Simulation summary

r²SCAN predicts that wurtzite ZnTe (space group P6_3mc) (+3% (11-20) biaxial strain, out-of-plane dimension fixed) has a directionally averaged hole effective mass (harmonic mean) of 0.263 m_0, a strain energy of 17.20 meV per atom and an average in-plane normal stress (+ tensile, − compressive) of 3.118 GPa. Experimentally, unstrained ZnTe (zincblende, F-43m) has a hole mass of 0.68 m_e (300 K).

r²SCAN predicts that AgScTeS (space group I2_12_12_1) (remark: doubtful) has a directionally averaged hole effective mass (harmonic mean) of 1.481 m_0.

r²SCAN predicts that K2BaTa2O7 (space group I4/mmm) has a directionally averaged hole effective mass (harmonic mean) of 1.690 m_0.

GGA-PBEsol gives BaIn2B2O7 (space group Cmcm) a directionally averaged hole effective mass (harmonic mean) of 1.996 m_0.